DFT results

monoclinic HfO2 (P21/c), Ag on Hf's site, charge 0, spin 1/2, about C1 symmetry, nucleus: Hf with 7 O at 2.07 to 2.16 Å, 2.07 Å from the atom with the most spin
functional: PBEsol on HSE06 geometries
Voronoi spin population of the atom: -0.014 electrons

initially bare bixbyite Y2O3(111), after replacing 3.1 O per nm² by S, 1.94 nm² cell
functional: r2SCAN+rVV10
q_S from Bader charge analysis, averaged over added S with 3 Y in the first coordination shell: -1.35 e
mean S-Y bond length for added S bonded to 3 Y: 2.649 Å

hydroxylated monoclinic ZrO₂(-111) with 4.5 bridging OH/nm², reaction (O)2Zr(NMe2)2* + H2O → (O)2Zr(NMe2)(OH)* + HNMe2 (co-reactant's ligand exchange; following O-H* + Zr(NMe2)4 → O-Zr(NMe2)3* + HNMe2 and then O-H* + O-Zr(NMe2)3* → (O)2Zr(NMe2)2* + HNMe2; the grafted Zr is bonded to four O of the surface), surface supercell of 1.33 nm²
functional: ωB97M-V//r2SCAN+rVV10
remark: r2SCAN+rVV10 missed its lab check on barriers; a higher saddle may lie on the way; the saddle covers only a later part of the step; the saddle covers only part of the step
reverse barrier from an intermediate: 0.37 eV

clean Ru(0001) surface, N atom (bonded to 2 C and Ta, and to Ru of the surface; one of 2 alike) of intact adsorbed Ta(NtBu)(NEt2)3, adsorbed at an areal density of 0.63/nm²
functional: PBEsol ΔSCF on r2SCAN+rVV10 geometries
remark: not checked against measurements
core-level N 1s binding-energy shift (relative to N bonded to 2 C and Ta in gaseous Ta(NtBu)(NEt2)3, after adding the adsorbate-free surface's work function): 0.42 eV

intermediate in the gas-phase protonolysis reaction Ta(OH)₂Br₃ + H₂O → Ta(OH)₃Br₂ + HBr, singlet electronic state, H still bonded to O and Ta newly bonded to O, no other reacting bonds present
functional: PW6B95-D3(BJ)//ωB97X-D3(BJ)
remark: not checked against measurements
H − H(separated reactants) at 298 K: -1.5 kJ/mol

YF₃ (010), ligand transfer F* + TiCl4 → Cl* + TiFCl3, which hands Cl to a top Y atom (originally bonded to 8 F), cell area 1.66 nm²
functional: ωB97M-V//r2SCAN+rVV10
remark: not checked against measurements
energy of the most stable bound state found, relative to the separated reactants: -1.37 eV
ΔE (most strongly bound state found → separated products): 1.21 eV

C on Si's site with added H near the interface of nitrided SiO2 on 4H-SiC(11-20), 2.3 Å into the 4H-SiC from interface 1
functional: r²SCAN
remark: one site in one model; the passivant doesn't stay bonded at the defect; not checked against measurements
binding energy with respect to atomic H (positive = exothermic binding), q = +1 → +1: 4.37 eV
binding energy with respect to atomic H (positive = exothermic binding), q = 0 → 0: 2.56 eV
energy released on capture of an isolated hydrogen atom from vacuum (EF − EV = 0 in 4H-SiC): 3.88 eV
Eb vs. free H atom (EF = Ev + Eg/2 in 4H-SiC, > 0 if bound): 2.58 eV

bare cubic TaN(100), distorted, surface Ta atom (bonded to 5 N, and to Cl of the adsorbate; 0.6 Å below the adsorbate-free surface's top heavy atom) beside intact adsorbed AlMe2Cl, coverage 0.65 per nm²
functional: PBEsol ΔSCF on r2SCAN+rVV10 geometries
remark: its lab check passed, but had no case like this; the thin slab distorts; the surface is metastable, as it has a lower form; the slab is probably too thin, so it may be 0.4 eV off
ΔBE(Ta 4f7/2) vs. the substrate peak: -0.14 eV

β-Ga2O3 (C2/m), P on O's site, on the O site with 3 Ga neighbours at a mean 1.91 Å, net spin 1 μB at charge 0 and 0 μB at charge -1
functional: DD-r2SCAN
remark: one charge is never the lowest (negative U); the host also self-traps holes; such barriers missed their lab check, and real ones can be far lower
Marcus barrier for hole capture in charge state -1: 1.20 eV

a single In adatom on bare NiAl(110), unreacted with the surface
functional: r2SCAN+rVV10
remark: this method missed its lab check
energy required to remove the adatom from the surface to vacuum as a free atom: 2.85 eV

polar orthorhombic (Pca21) HfO2 with Mg on 3.12% of the cation sites and Nb on 6.25% of the cation sites, stress-free, one quasi-random Hf29Nb2MgO64 cell, uniform polarization reversal with oxygen crossing the cation planes, through Pbcm
functional: DFT-LDA
remark: the same calculation in r2SCAN+rVV10 missed its lab check; real films switch at far lower fields
intrinsic coercive field from max. dE/dP along the path, forward switching: 17.6 MV/cm
intrinsic coercive field from max. dE/dP along the path, backward switching: 17.8 MV/cm

bare W(110), O atom (bonded to C, and to W of the surface; one of 2 alike) of intact adsorbed tricarbonyl(1,3-cyclohexadiene)ruthenium, coverage 0.88 per nm²
functional: PBEsol ΔSCF on r2SCAN+rVV10 geometries
remark: its lab check passed, but had no case like this; partly dissociated, with a bond stretched by over 18%
O 1s core-level binding energy relative to EF (calibrated against one experimental peak): 530.95 eV

TiI₄ + Ga(CH₃)₃ → Ti(CH₃)I₃ + Ga(CH₃)₂I (gas-phase ligand exchange)
functional: ωB97M-V//ωB97X-D3(BJ)
remark: not checked against measurements
ΔHr(T = 298 K): -15.4 kJ/mol
free enthalpy of reaction ΔrG at 100 °C and 1 bar: -24.6 kJ/mol
free enthalpy of reaction ΔrG at 200 °C and 1 bar: -28.1 kJ/mol
free enthalpy of reaction ΔrG at 300 °C and 1 bar: -31.8 kJ/mol
free enthalpy of reaction ΔrG at 400 °C and 1 bar: -35.7 kJ/mol

the aqueous equilibrium [Co(C2H8N2)(H2O)4]³⁺ ⇌ [Co(C2H8N2)(OH)(H2O)3]²⁺ + H⁺, ligand, in any protonation state: ethylenediamine
functional: ωB97M-V/C-PCM//B3LYP-D4 with no outer waters and a literature proton hydration energy
remark: the same calculation in ωB97M-V/SMD missed its lab check
dissociation constant (pKa, 25 °C): -9.8

a-Ta₂O₅ (4.7 OH/nm²), O atom (in C3H8AlO2; bonded to C and Al; accepting an H bond from O) of the adsorbed product of the step O-AlMe(OiPr)* + H2O → O-Al(OH)(OiPr)* + CH4 (earlier: AlMe2(OiPr) monomer binds at O-H and loses Me as CH4), adsorbed at an areal density of 0.79/nm²
functional: r2SCAN on r2SCAN+rVV10 geometries
remark: one small patch, and a learned potential made the glass; the surface is metastable, as it has a lower form; the product may have lower forms
Bader charge on O in the ground state: -1.36 e
q_Bader(O) with the core hole (hole charge included): -0.77 e
gain in QTAIM electron population of the adsorbate due to the core hole (exaggerates the charge transfer): 0.14

(10-10) face of AlN whose topmost Al atoms each carry one NH₂ and whose topmost N atoms each carry one H, band of the Al-N stretch of NH2 bonded to Al (mixed with the motion of the slab's own bonds; 5 modes per cell) at the reacting site before the step N-H* + N-Hf(NH2)3* → (N)2Hf(NH2)2* + NH3 (earlier: HfCl4 binds at N-H and loses Cl as HCl, then NH3 replaces the grafted group's Cl with NH2, releasing HCl (three times)), simulation cell of 0.9 nm²
functional: r2SCAN+rVV10
ν̃_harm of the band's lowest-wavenumber component: 708 cm-1
harmonic wave number of the uppermost mode in the band: 761 cm-1

Ag (Fm-3m), free-standing 1.19 nm thick (111) film, 5 atomic layers, with 6.9 N atoms/nm² adsorbed in an ordered layer on the top face
functional: RPBE on rescaled r2SCAN geometries
remark: this method missed its lab check on elements' work functions
work function Φ averaged over both faces: 5.11 eV

the reaction Mo((CH3)3CN)2(N(CH3)2)2* → Mo(CH3C(CH2)(CH3)N)((CH3)3CN)(N(CH3)2)2* + H* on Si-terminated tetragonal MoSi2(112) precovered with 4.8 CH3 per nm², 1.65 nm² cell
functional: harmonic transition-state theory on RPBE//rev-vdW-DF2
remark: the surface itself rearranges; the layer rearranges into a higher form than its reference, and a lower one may exist; may be too fast, as any rise to the separated fragments isn't counted
common logarithm of the reaction probability per surface collision from the gas phase at 300 °C, layer blocking not included: -72.2

Si(100)-(2×1), with one H on each dimer atom, O atom (in C5H7CuO2; bonded to C and Cu; one of 2 alike) of the adsorbed product of the step Si-H* + Cu(acac)2 → Si-Cu(acac)* + Hacac, coverage 0.85 per nm²
functional: PBEsol ΔSCF on r2SCAN+rVV10 geometries
remark: not checked against measurements; the product may have lower forms
O 1s binding energy shift relative to O bonded to 2 H in gas-phase H₂O: -4.03 eV

oxygen interstitial close to the amorphous Al₂O₃/amorphous SiO₂ interface, 5.6 Å into amorphous SiO₂ from interface 1, bonded to 1 O + 1 Si at charge +1 and to 2 Si at charge -2
functional: HSE
remark: one site in one model; shallow levels aren't counted
stable charge state at the a-Al₂O₃ VBM: 1 e
stable defect charge for the Fermi level at the bottom of the conduction band of amorphous Al₂O₃: -2 e

HF₂⁻ attack on a Ga(OH)F(H₂O)-OGa(OH)₂(H₂O) cluster representing Ga₂O₃ with Ga–O bond rupture in aqueous medium, explicit solvation by 3 further H2O, 1 mol dm⁻³ etchant, mechanism in which the metal first coordinates the new ligand
functional: ωB97M-V/SMD//B3LYP-D4
remark: this method missed its lab check; includes the metal's uptake of water; the metal may hold too few waters; forms with a further bridge, which can be much lower, were left out
reactant-complex free energy at 25 °C, referenced to the free reactants: -17.5 kJ/mol
G(TS1) − G(separated reactants) for Ga–F formation at 25 °C: 3.7 kJ/mol

GeSe in the amorphous state, reaction Ge-Ge + NH3 → Ge-NH2 + H-Ge of one molecule with one Ge-Ge bond, at one 2.5 Å bond picked for a low transition state, with the attacked Ge bonded to 4 Ge, and the leaving Ge to 3 Se and 1 Ge at angles of 92°, 93° and 148° to the bond
functional: r2SCAN on r2SCAN+rVV10 geometries
remark: the same calculation in r2SCAN+rVV10 missed its lab check on reaction energies; a learned potential made the glass; other bonds change too
ΔrE relative to the infinitely separated molecule and glass, negative if exoergic: 0.72 eV

the gas-phase insertion IrCl3 + SiF2 → Ir(SiClF2)Cl2
functional: PBE0-D3(BJ)//ωB97X-D3(BJ)
remark: the same calculation in ωB97M-V missed its lab check on transition metals' reaction enthalpies; strong spin-orbit coupling is left out
ΔHr(T = 298 K): -324.7 kJ/mol

Al₀.₂₅Ga₀.₇₅N with Si₃N₄ films on its polar faces, Ga atom (bonded to 3 N at 1.85 to 1.99 Å; 1.9 Å from the defect's centre; 1.4 Å into the Al0.25Ga0.75N from the interface at the N face (000-1) of Al0.25Ga0.75N) at an N vacancy (charge +1; 0.8 Å into the Al0.25Ga0.75N from the interface at the N face (000-1) of Al0.25Ga0.75N) in a stack
functional: PBEsol ΔSCF on HSE06 geometries
remark: atoms' shifts narrowly missed their lab check; one small model of the interface
shift in the gallium 2p core-electron binding energy from its mean inside the pristine Al₀.₂₅Ga₀.₇₅N: 0.46 eV
Ga 2p initial-state shift with respect to the average binding energy in the interior of the Al₀.₂₅Ga₀.₇₅N without the defect: 0.80 eV
screening part of ΔBE(Ga 2p) vs. avg. BE inside defect-free Al₀.₂₅Ga₀.₇₅N: -0.34 eV